Computed values

formula	symmetry	theory	electron effective mass m* [m₀]
trigonal ZrSn₂S₅Se	No. 156	GLLB-SC	0.57